Compound; Symmetry; Functional; E_f [eV atom⁻¹]
Li₃CdIn; R3m, No. 160; DFT (PBEsol); -0.29
CoIn₄; P4/mmm, No. 123; r2SCAN+rVV10; 0.06